DFT results

With r2SCAN+D3(BJ)-ATM, we obtain for the (11-20) surface of GaAlInP3 (P3m1) (4.0 Å film) an electron affinity of 3.61 eV.
With WC, we obtain for the (100) face of tetragonal Al₄CuRu (P4/nmm, #129) (8.3 Å thick film) a work function of 4.03 eV.